When Si on La's site next to Zr on La's site in hexagonal La2O3 (P-3m1) (charge +2, atom: Zr with 6 O at 2.10 to 2.20 Å, part of the defect) is calculated with PBEsol ΔSCF on r2SCAN geometries (remark: such values missed their lab check, which had only other elements), the Zr 3d core-level binding energy shift relative to substitutional Zr on the La site in charge state +1 is 0.10 eV.

We ran PBEsol ΔSCF on HSE06 geometries on a Zr atom (bonded to 6 O at 2.02 to 2.32 Å; 2.2 Å from the defect's centre; 6.3 Å into the orthorhombic Hf0.5Zr0.5O2 from the interface) at an O vacancy (charge 0; 4.5 Å into the orthorhombic Hf0.5Zr0.5O2 from the interface) in a stack of (100)-oriented orthorhombic Hf0.5Zr0.5O2 on amorphous SiO2 (remark: atoms' shifts narrowly missed their lab check; one small model of the interface; the alloy is an ordered stand-in) and found that its Zr 3d CLS vs. the same atom with the defect absent is -0.79 eV, its Zr 3d binding-energy shift excluding final-state screening, vs. the same atom with no defect is -0.29 eV and its core-hole screening contribution to the Zr 3d shift with respect to the same atom in the absence of the defect is -0.50 eV.